DFT results

interstitial hydrogen in amorphous indium gallium zinc oxide (In:Ga:Zn = 4:2:3), 168-atom cell, configuration 3; r2SCAN + transition-state theory (remark: a learned potential made the glass; the activation energy is too high, to judge by measurements; corrected for the glass's own relaxation); common logarithm of the defect's effective diffusion coefficient in cm² s⁻¹, 100 °C, E$_{F}$ = E$_{C}$, trapping at charge -1 included -18.1; common logarithm of the defect's effective diffusion coefficient in cm² s⁻¹, 200 °C, E$_{F}$ = E$_{C}$, trapping at charge -1 included -14.5; common logarithm of the defect's effective diffusion coefficient in cm² s⁻¹, 300 °C, E$_{F}$ = E$_{C}$, trapping at charge -1 included -12.1; common logarithm of the defect's effective diffusion coefficient in cm² s⁻¹, 400 °C, E$_{F}$ = E$_{C}$, trapping at charge -1 included -10.4
methylated amorphous SiO2 (a model of SiOCH), with 2.8 Si-CH3 and 1.4 OH per nm², reaction acetone → C3H6O(CH3)* (in which the surface's Si-C bond parts, with what it took from the surface in brackets), 1.45 nm² cell; ωB97M-V//r2SCAN+rVV10 (remark: not checked against measurements; one patch of a glass that a learned potential made; the slab may have a lower form); reaction energy from the separated reactants to the adsorbed products -1.57 eV
gaseous ScCl3(OMe2), name: trichloro(dimethyl ether)scandium; ωB97M-V without VV10//ωB97X-D3(BJ) (remark: not checked against measurements); isotropic static electronic polarizability 15.8 Å^3
the gas-phase reaction ZnH(OEt) → Zn(OEt) + H; a collision-limit estimate on ωB97M-V//PBE0-D3(BJ) (remark: not checked against measurements); common logarithm of an upper bound on the high-pressure-limit rate constant in s⁻¹ at 200 °C -21.3; common logarithm of an upper bound on the high-pressure-limit rate constant in s⁻¹ at 300 °C -14.7; common logarithm of an upper bound on the high-pressure-limit rate constant in s⁻¹ at 400 °C -10.0